Simulation summary

1. intermetallic TaAg₃ in Pm3̄m: GGA-PBE lattice constant a 4.166 Å, density 11.59 g/cm³, mean distance to the nearest neighbour 2.946 Å, shortest distance between two atoms 2.946 Å
2. SnMgO₂ (tin magnesium oxide) in P2₁/m, neutral vacant oxygen site (next to 3 Mg and 1 Sn), 32-atom simulation cell, with respect to the elemental phases: GGA-PBEsol formation energy 5.2 eV
3. ZrN in P63/mmc, Bi substituting for Zr, 1 in 18: r²SCAN density of states within about 0.4 eV of the Fermi level 0.264 states/eV per atom
4. NbS2 in P42/mnm, (100) surface, 9.0 Å film: PET-OMAD-S (machine-learned potential) surface energy 0.6 J/m²
5. ZnS (zinc sulfide) in R3m, phosphorus substitutional on sulfur, biaxial ε_∥ = -1% on (111), doping level 1/16: GGA-PBEsol lattice constant a 3.748 Å, lattice constant c 9.348 Å, mean distance from the doped site to its 4 nearest neighbours 2.278 Å, change in volume per atom 0.117 %
6. HfMoN₂ (hafnium molybdenum nitride) in P6̄m2, (112̄0) surface, thickness t = 8.8 Å: GGA-PBEsol surface energy 2.4 J/m²
7. ordered ZnS₀.₅Te₀.₅(112̄0) surface in P3m1, thickness t = 8.1 Å: HSE06 ionization energy 6.0 eV
8. RbScO₂ (rubidium scandium oxide) in R3̄m, (112̄0) surface, thickness t = 8.0 Å: GGA-PBE electron affinity 1.1 eV
9. ordered Sn₀.₅Ge₀.₅O₂ in Cmmm: HSE06@PBE theoretical widest gap near the Fermi level 2.352 eV, theoretical gap between filled and empty levels 2.352 eV
10. ZnCdMg₂TeSO₂ in Pm: GGA-PBEsol (remark: doubtful: the cell and its end members may not have kept one structure) energy of mixing from Mg2CdZnS2O2 and Mg2CdZnTe2O2 in the Pm structure 54.05 meV/atom
11. WMoS3Se in Pm: PBE+D3(BJ) mean spacing of the layers 6.106 Å
12. ZnSiP₂(112̄0) surface in R3m, thickness t = 3.8 Å: GGA-PBEsol electron affinity 4.4 eV